Calculated properties

| formula | symmetry | case | functional | remark | result |
|---|---|---|---|---|---|
| WGeSi (010) surface | Fmm2 | 7.0 Å film | PBE | - | calculated bandgap 0.00 eV |
| Al$_{2}$In$_{4}$P$_{3}$Sb$_{3}$ | P3m1 | neutral P-site vacancy (V$_{P}$) (site 2 of 3), 36-atom cell, from the pure elements | vdW-DF-C09 | doubtful: it includes the strain energy of another functional's geometry | formation energy 2.15 eV |
| TiSi5C6 | P3m1 | - | PBE | - | lattice parameter a 3.138 Å; unit-cell parameter c 15.48 Å |
| Al$_{4}$CuRu | I422 | neutral H interstitial (H$_{i}$), 24-atom cell, from the pure elements | LDA | doubtful: it includes the strain energy of another functional's geometry | formation energy 0.00 eV |
| In$_{3}$ScO$_{6}$ | R3 | - | PBEsol | - | lattice parameter a 5.457 Å; unit-cell parameter c 14.49 Å; ρ$_{calc}$ 6.473 g/cm³; mean NN distance 2.101 Å; mean In–neighbor distance (6 nearest neighbors) 2.195 Å |
| WTiC2 | R-3m | neutral W vacancy, 28-atom cell | LAK | - | DOS near E$_{F}$ (about ±0.4 eV) 0.274 states/eV per atom |
| GaScGeSiO$_{7}$ | P1 | - | r²SCAN | - | lattice parameter a 4.804 Å; unit-cell edge length b 5.181 Å; unit-cell parameter c 5.306 Å |
| SiGe$_{2}$N$_{4}$ (010) surface | P2$_{1}$/m | 7.6 Å film | PBE+D3 | doubtful: it includes the strain energy of another functional's geometry | E$_{surf}$ 2.35 J m-2 |